{"compound": "LiMn4Ru2Pt4Cu", "space_group": "P4/mmm", "method": "r²SCAN", "formation energy [eV/atom]": -0.28}
{"compound": "Sr3Y2Si3", "space_group": "#193", "method": "r²SCAN", "formation energy [eV/atom]": -0.49}